First-principles data

## Sb₂TeSe₄ (C2/m, No. 12)
r2SCAN+D3(BJ) results
ΔEf: -0.13 eV/atom

## ZrTa₂ (P6₃/mmc, No. 194)
hybrid DFT (HSE06) results
remark: doubtful: it includes the strain energy of another functional's geometry
ΔEf: 0.08 eV/atom

## Fe₆PdPt₃Ni₄ (P1, No. 1)
hybrid DFT (HSE06) results
remark: doubtful: it includes the strain energy of another functional's geometry
ΔEf: -0.27 eV/atom

## BaGaTaO5 (C2/c)
SevenNet-l3i5 (machine-learned potential) results
ΔEf: -2.65 eV/atom

## Zr₁₂O₃N (P312, No. 149)
MACE-MPA-0 (machine-learned potential) results
ΔEf: -1.29 eV/atom

## Li₃Hg₂In₃Se₈ (P-4, No. 81)
vdW-DF2 results
ΔEf: -0.82 eV/atom

## Y₅PtTe₄ (I4/mmm, No. 139)
vdW-DF-cx results
remark: doubtful: it includes the strain energy of another functional's geometry
ΔEf: -1.35 eV/atom

## Sc₂Cu₂In (P4/mbm, No. 127)
DFT (PBEsol) results
ΔEf: -0.40 eV/atom

## Co3Zn (P4/mmm)
DFT (PBEsol) results
ΔEf: 0.01 eV/atom

## RhTeBr (P3m1), sheet, 1 layer
LDA+SOC results
ΔEf: -0.51 eV/atom

## MgSnGe₂O₆ (R3, No. 146), 2D sheet, 1 layer
hybrid DFT (HSE06) results
remark: doubtful: it includes the strain energy of another functional's geometry
ΔEf: -1.81 eV/atom

## IrNiSe₄ (C2/m, No. 12), 2D sheet, 1 layer
r2SCAN+rVV10 results
ΔEf: -0.19 eV/atom

## In₂ScAgPd₂ (I4mm, No. 107)
OFR2 results
remark: doubtful: it includes the strain energy of another functional's geometry
ΔEf: -0.50 eV/atom

## ZrVSe₄ (P2₁, No. 4)
optB88-vdW results
remark: doubtful: it includes the strain energy of another functional's geometry
ΔEf: -0.86 eV/atom

## BaCaPt (P4/nmm, No. 129)
r2SCAN+SOC results
ΔEf: -0.68 eV/atom

## NiCuAl (Cmcm, No. 63)
WC results
remark: doubtful: it includes the strain energy of another functional's geometry
ΔEf: -0.42 eV/atom

## V3Mn2ReCo3Pt3 (P-1)
DFT (PBEsol) results
remark: doubtful
ΔEf: -0.31 eV/atom

## CaMg₂CdSe₄ (I4/mmm, No. 139)
DFT (LDA) results
ΔEf: -1.24 eV/atom

## Pb₆Te₃SeBr₄ (P1, No. 1)
DFT (r2SCAN) results
ΔEf: -0.80 eV/atom

## CuB₂C₈N₈, 2D sheet
PET-OMat-S (machine-learned potential) results
ΔEf: 0.24 eV/atom

## Y4IrAg3 (P4/mmm)
DFT (r2SCAN) results
ΔEf: -0.49 eV/atom

## Sr₅N₂S₂ (C2/m, No. 12)
DFT (PBEsol) results
ΔEf: -1.27 eV/atom

## ordered Sn₀.₅Ge₁.₅C (P3m1, No. 156)
DFT (PBEsol) results
ΔEf: 0.64 eV/atom

## ScTaS₄ (P2/m, No. 10)
r2SCAN+D3(BJ) results
ΔEf: -1.59 eV/atom